Compound & Symmetry & Case & Functional & Remark & Result \\
\hline
amorphous In-Ga-Zn oxide (In:Ga:Zn = 1:1:2) & - & O atom (bonded to 1 Ga and 2 Zn; 2.91 Å from the defect) at an O vacancy holding one H (charge +1; as H on metal; the missing O was bonded to 2 Ga and 1 Zn; nearest metals Ga at 1.8 Å, Zn at 2.2 Å, Ga at 2.9 Å, Zn at 3.1 Å and Zn at 3.2 Å) & r²SCAN & such values missed their lab check; a learned potential made the glass; includes a lasting rearrangement of the glass; the sign means little, as η is near 1 & quadrupole coupling C_Q of ¹⁷O 5.17 MHz; field-gradient asymmetry η 0.97 \\
NbB2 & P6/mmm & Cr migration by the interstitial mechanism & optB86b-vdW on r²SCAN geometries & not checked against measurements & migration barrier (within the (001) plane) 1.38 eV; migration barrier (in all three dimensions) 2.40 eV; solution energy at the highest saddle (against bulk Cr) 8.27 eV; energy of the true interstitial above the lowest form, where it takes a host atom's site 1.32 eV; migration barrier as a true interstitial, never resting on a host atom's site 0.06 eV \\
gas-phase dissociative electron attachment e⁻ + GeCl2(OMe2) → GeCl(OMe2) + Cl⁻ & - & - & CCSD(T)//ωB97X-D3(BJ) & not checked against measurements & thermochemical threshold energy at 0 K 0.59 eV \\
free-standing HfO$_2$ slab (parent phase: polar orthorhombic Pca21, orientation: (100), cation layers: 6) & - & c-axis polarization, clean 1×2 cell, 1 substitutional Ta on Hf and 1 substitutional N on O per 51 Å² cell, dopants in the surface layer of cations & r²SCAN+rVV10 & not checked against measurements; the k-mesh can miss a band edge & ionisation energy (face near the dopants) 7.41 eV; ionisation energy (far face) 7.67 eV; electron affinity (face near the dopants) 3.57 eV; electron affinity (far face) 3.83 eV; calculated band gap (counting any surface states) 3.84 eV \\